Crystal & Symmetry & Method & Result & observed \\
\hline
Cs2Cd2S3 & C2/m & AMSET without the carriers' screening of phonons (r2SCAN's bands fitted to HSE06's, with spin-orbit coupling) & μ$_{h}$ (AMSET, 900 K) 0.0 cm² V⁻¹ s⁻¹; AMSET power factor S²σ at optimal hole doping at 900 K 1.3 μW/(cm K²); S (AMSET, p = 10¹⁹ cm⁻³, T = 900 K) 533 μV K⁻¹; maximum p-type thermoelectric figure of merit at 900 K (assumed κ$_{L}$) 0.11; second-best-axis μ$_{p}$ at 900 K computed with AMSET 0.0 cm² V⁻¹ s⁻¹; Fröhlich scattering rate for holes in the pristine material at 900 K 1624.6 per ps & - \\
wurtzite CdS & P63mc & hybrid DFT (HSE06) & calculated E$_{g}$ 2.19 eV & band gap = 2.42 eV (wurtzite, at Γ) \\